First-principles data

Formula & Space group & Case & Functional & Remark & Result \\
\hline
wolframite-type NiMoO4 & - & (001) surface plane, 9.7 Å film & r²SCAN & not the ground state & magnetic moment 0.33 μB per atom \\
HfTiCu & No. 129 & (110) surface plane, 10.8 Å film & LDA & - & electronic density of states near the Fermi level (within about 0.2 eV) 1.130 states/eV per atom \\
ZrCu2In & - & slab cut parallel to the (110) plane, about 9 Å thick, with Ag for the outermost Cu & PBEsol & - & E_vac − EF 4.68 eV \\
TaN & I41md & (110) surface, 17.4 Å film & r²SCAN & - & valence band maximum below the vacuum level 3.11 eV \\
Y6ScAlN8 & No. 10 & neutral N vacancy (site 4 of 4), 32-atom cell, from the pure elements & PBEsol & - & formation energy E_f 3.55 eV \\
FrRb2Br3 & No. 164 & neutral Fr vacancy, 24-atom cell & r²SCAN & - & computed largest gap near EF 4.817 eV; computed ε(lowest unoccupied) − ε(highest occupied) 0.000 eV \\
Ca3N2 & P-3m1 & (10-11) surface, 8.9 Å film & r²SCAN+D3(BJ) & doubtful: it includes the strain energy of another functional's geometry & surface energy γ 0.97 J/m2 \\
ScNbC2 & No. 194 & - & r²SCAN+SOC & - & electronic density of states near the Fermi level (within about 0.4 eV) 0.248 states/eV per atom \\
Ag2CdGeS4 & No. 121 & neutral Cd vacancy, 32-atom cell, from the pure elements & PBEsol & - & formation energy E_f 2.47 eV \\
CrZr2TaC4 & No. 65 & - & PBEsol+DMFT & - & largest persistent d-electron local moment in the paramagnet 2.058 μ_B; largest instantaneous d-shell magnetic moment 2.635 μ_B \\
ScCoTiSi2 & C2/m & - & PBEsol & - & bulk modulus B0 150 GPa \\
WMoS4 & No. 35 & two-dimensional crystal, 1 layer & rVV10 & - & cleavage energy 0.43 J/m2 \\
Ca2Y3LuO8 & No. 8 & - & PBEsol & - & volume 13.7 Å³ per atom \\
MgHf2Pt4Zn & No. 166 & - & r²SCAN & - & electronic density of states near the Fermi level (within about 0.2 eV) 0.459 states/eV per atom \\
Sc3Zr3MnSb2 & No. 189 & - & PBEsol & doubtful: it relaxed to a cell whose proportions differ from the given one's by over 8% & enthalpy of formation -0.55 eV/atom \\
MgTl2SiTe4 & No. 121 & (100) surface plane, 4.2 Å film & r²SCAN & - & electron affinity 4.30 eV \\
Ti7Bi & I4/mmm & Mn substituting for Ti (next to 4 Bi and 8 Ti), 1 in 28 & r²SCAN & - & a-axis lattice constant 4.093 Å; cell length c 17.36 Å; average distance from the dopant site to its 12 nearest neighbors 3.011 Å; volume change per atom 0.263 % \\
In5P4As & No. 82 & - & PET-OMat-S (machine-learned potential) & - & lowest zone-center optical phonon frequency (negative if imaginary) 68.44 cm-1 \\
MnSn & No. 191 & - & HSE06 & - & electronic density of states near the Fermi level (within about 0.2 eV) 0.378 states/eV per atom; spin polarization near EF -17.14 %; largest local spin magnetic moment μ_spin 3.868 μ_B \\
TaNi3 & Pm-3n & Fe substituting for Ni, 1 in 24 & PBEsol & - & ΔE_sub 0.61 eV \\
Zr2Ru3In & No. 123 & neutral Zr vacancy, 24-atom cell, from the pure elements & SCAN+rVV10 & doubtful: it includes the strain energy of another functional's geometry & formation energy E_f 6.31 eV \\
Ag3PTe2S2 & No. 7 & - & PET-OMat-S (machine-learned potential) & - & volume 27.4 Å³ per atom \\
NbMnRuIr & F-43m & neutral Ir-on-Ru antisite, 32-atom cell & r²SCAN & - & mean radial shift ⟨Δr⟩ of the defect's first neighbours (negative if inward) 0.012 Å; largest displacement magnitude among host-lattice atoms 0.018 Å \\
YSc2In3Te6 & No. 12 & substitutional Sb impurity at the Te site (site 1 of 2), 1 in 18 & r²SCAN+rVV10+SOC & doubtful: it includes the strain energy of another functional's geometry & ΔE_sub 0.91 eV \\
PtCo5Al6 & Cmmm & - & PET-OMat-S (machine-learned potential) & - & volume 12.2 Å³ per atom \\
RbNaMg2P2 & P4mm & neutral Na vacancy, 24-atom cell & DD-RSH-CAM & - & computed ε(lowest unoccupied) − ε(highest occupied) 0.000 eV; largest local spin magnetic moment μ_spin 0.097 μ_B \\
V8Ga2PbSi & No. 139 & - & MS-PBEl & - & volume 14.2 Å³ per atom \\
VPd6Sb & P4/mmm & - & PBEsol+DMFT & - & largest persistent d-electron local moment in the paramagnet 1.927 μ_B; largest instantaneous d-shell magnetic moment 2.536 μ_B \\
Sr2Rh4InAs3 & No. 115 & neutral Rh vacancy (site 1 of 3), 30-atom cell & HSE06 & - & electronic density of states near the Fermi level (within about 0.4 eV) 0.396 states/eV per atom \\
Sc2CoAl8 & No. 123 & neutral C in an interstitial position, 33-atom cell, from the pure elements & PBEsol & - & formation energy E_f 0.90 eV \\
Fe5GaP & No. 123 & substitutional Co impurity at the Fe site (12-fold site), 1 in 20 & r²SCAN & - & a-axis lattice constant 3.656 Å; cell length c 6.457 Å; average distance from the dopant site to its 12 nearest neighbors 2.574 Å; volume change per atom 0.285 % \\
Zr2Ir3In2 & No. 8 & - & PBEsol & - & volume 18.6 Å³ per atom \\